Computed values

Task: estimate the DFT-r2SCAN result for largely disordered Ti3La/a-HfO2 (remark: a learned potential made the glass; this method failed its lab check).
Answer: metal gate effective work function 3.417 eV

Q: What does r2SCAN+rVV10 give for bilayer NaI(H2O)2 (remark: this method failed a lab check: normal stiffness)?
A: The perpendicular interlayer spring constant per unit area (k⊥) is 54.5 GPa/nm.

Q: What does r2SCAN with HSE06 band edges give for RuB2 on 3C-SiC(110) (remark: this method failed its lab check)?
A: The Schottky barrier to the conduction band is 0.65 eV and the Schottky barrier to the valence band is 1.57 eV.

Task: estimate the DFT-r2SCAN result for a-P0.9Tb0.1O2.4 in contact with GaN (remark: a learned potential made the glass).
Answer: gate dielectric density 2.258 g cm⁻³ and relative permittivity of the insulating film at optical frequencies 2.061

Q: What does DFT-r2SCAN give for C49-TiSi2(131)/Si(111):B_Si, interface site (1.3 × 10¹⁴ atoms per square centimeter) (remark: another sort of site lies lower; an idealized interface; this method failed its lab check)?
A: The n-type Schottky barrier height is 0.71 eV and the p-type SBH is 0.07 eV.

Task: estimate the r2SCAN with HSE06 band edges result for ZrPt3 on AlP(110) (remark: this method failed its lab check).
Answer: Schottky barrier to the conduction band 0.45 eV and Schottky barrier to the valence band 1.81 eV

Q: What does r2SCAN+rVV10 give for IrO2 (110) [P4_2/mnm] on top of Ba2OTe (001) [P4/nmm]?
A: The shortest distance across the interface is 2.42 Å and the interface dipole is 2.52 eV.

Task: estimate the r2SCAN+rVV10 result for bilayer CaTeO3.
Answer: energy per unit area required to separate the layers 0.346 J/m², interlayer shear force constant per unit area 47.5 GPa/nm and gap between the layers' outermost nuclei 2.093 Å

Task: estimate the r2SCAN+rVV10 with HSE06 band edges result for the interface between Co (0001) and BiOCl (001).
Answer: Schottky barrier to the conduction band -0.07 eV

Q: What does dielectric-dependent PBE0 give for amorphous Mg1O0.61N0.26 on InGaAs2 (remark: a learned potential made the glass; this method failed its lab check)?
A: The computed band-gap energy of the gate insulator is 3.254 eV.

Task: estimate the r2SCAN+rVV10 result for MgSe2 (100) [Pa-3] on top of MnO (100) [Fm-3m].
Answer: work per unit area to separate the interface into two free surfaces 0.58 J/m², shortest distance across the interface 2.79 Å and interface dipole 0.23 eV

Q: What does r2SCAN+rVV10 give for AlInAs2 (112) [P-4m2] [zincblende (110)] on top of Ge (110) [Fd-3m], lattice match 2?
A: The reversible work per unit area to separate the interface into two free surfaces is 1.99 J/m², the minimum film–substrate interatomic distance is 2.45 Å and the interface dipole is -0.29 eV.

Task: estimate the r2SCAN with HSE06's opening result for amorphous SiO2/predominantly crystalline HfO2 with an oxide layer of 50% niobium and 50% tin (remark: a learned potential made the glass).
Answer: computed slab band gap 3.865 eV

Q: What does DFT-HSE06 give for type-B CoSi2(111)/Si(111) interface with C substituted for Si (1.95 × 10¹⁴ atoms per square centimeter) (remark: another sort of site lies lower; a nearly equal site gives another shift; a lone dopant may differ; an idealized interface; the same calculation in r2SCAN failed its lab check)?
A: The change in the conduction-band Schottky barrier with dopant segregation (doped − undoped) is -0.08 eV.

Q: What does r2SCAN with HSE06 band edges give for the Mo3Si/BAs (110) interface (remark: this method failed a lab check: a barrier's change between two contacts on one III–V crystal; this method failed a lab check: a barrier's change between two nitrides or other such compounds on Si or Ge)?
A: The Schottky barrier to the conduction band is 1.33 eV and the Schottky barrier to the valence band is 0.43 eV.

Task: estimate the DFT-r2SCAN result for crystalline CrW/a-HfSiO4, interfacial oxygen 4.5 nm⁻² (remark: a learned potential made the glass).
Answer: metal work function after separation from the dielectric 4.989 eV and work of separation with slabs frozen at the interface geometry 1.236 J/m²

Q: What does DFT-r2SCAN give for the YGa6/N-terminated diamond (100) interface?
A: The interface energy is 2.07 J/m².

Task: estimate the r2SCAN+rVV10 result for ScAl3N4 (010) [Cm] [wurtzite (11-20)] on top of Bi2MoO6 (120) [Pca2_1].
Answer: work per unit area to separate the interface into two free surfaces 1.59 J/m², shortest distance across the interface 1.76 Å and interface dipole -0.49 eV

Task: estimate the DFT-r2SCAN result for the ScAu/6H-SiC (000-1) interface.
Answer: interface energy 1.47 J/m²

Task: estimate the DFT-r2SCAN result for largely disordered CdHf/a-HfSiO4, interfacial oxygen 7 nm⁻² (remark: a learned potential made the glass; this method failed its lab check).
Answer: metal gate effective work function 3.879 eV

Task: estimate the a dielectric-dependent hybrid with spin–orbit coupling result for the interface of β-(AlxIn1−x)2O3 (x = 0.75) with β-(AlxGa1−x)2O3 (x = 0.125) on β-Ga2O3(001).
Answer: band offset CBM(β-Al0.25Ga1.75O3) − CBM(β-Al1.5In0.5O3) -0.585 eV, computed band gap of β-Al1.5In0.5O3 6.107 eV and computed band gap of β-Al0.25Ga1.75O3 5.231 eV

Q: What does r2SCAN+rVV10 with dielectric-dependent hybrid r2SCAN band edges give for ZnSnAs2 (100) [I-42d] grown on InP (100) [F-43m], lattice match 2 (remark: not checked against measurements)?
A: The band offset VBM(ZnSnAs2) − VBM(InP) is 0.57 eV and the band offset CBM(ZnSnAs2) − CBM(InP) is -0.34 eV.

Task: estimate the r2SCAN with HSE06 band edges result for Ti3Ga on GaN(0001) (remark: this method failed its lab check).
Answer: Schottky barrier to the conduction band 0.83 eV and Schottky barrier to the valence band 2.32 eV

Q: What does DFT-r2SCAN give for the Y3Si5/Si (100) interface, with Ag segregation?
A: The interface energy is 1.01 J/m².